DFT results

YPt₅Al₂ [I4/mmm] was studied in MACE-MPA-0 (machine-learned potential), where its atomic volume equals 16.0 A^3/atom.